Simulation summary

PBE+D3 run on tetragonal CdZnSe2 [P-4m2] finished: ΔEf = -0.6 eV atom⁻¹
LDA run on orthorhombic HfF2I2 [Cmmm], under 1.5 GPa pressure finished: mh* (harmonic average over directions) = 0.614 mₑ
HSE06@PBE run on monoclinic Cd3ZnSe4 [Pm], under 8 GPa pressure finished: theoretical electronic band gap = 1.9 eV
rVV10 run on trigonal SnGeO4 [P-3m1] (remark: doubtful) finished: theoretical Eg^dir = 1.349 eV
PET-OMat-S (machine-learned potential) run on rhombohedral TiSi6C7 [R3m] finished: volume = 11 Å^3/atom
PBEsol run on Ba2InVO6 [P4/mmm] finished: bulk modulus B0 = 141 GPa
HSE06 run on ZnIn2SnO6 [P-6m2] finished: theoretical electronic band gap = 0.2 eV
PBEsol run on BaSrHfTiO6 [F-43m], -1.6% biaxial strain in the (001) plane finished: theoretical electronic band gap = 2.4 eV